First-principles data

gaseous Si(vinyl)Cl (name: chloro(vinyl)silicon) was studied in ωB97X-D3(BJ), where its ZPE correction equals 1.197 eV, its min. harmonic vib. freq. equals 74 cm^-1 and its maximum harmonic wavenumber ν̃_max equals 3211 cm^-1.